{"compound": "K₂CuRhCl₆", "space_group": "R3̄, #148", "system": "element: Cu, temperature: 600, vacancies: 0", "method": "PET-MAD corrected by rev-vdW-DF2, by classical dynamics", "remark": "an upper limit", "log tracer diffusion coefficient of Cu (or its upper limit) at 600 K in the perfect crystal [log₁₀ of cm²/s]": -6.16, "log10 of Cu's ionic conductivity (or its upper limit) at 600 K in the perfect crystal, in dynamics under a potential corrected by DFT [S/cm]": -2.08}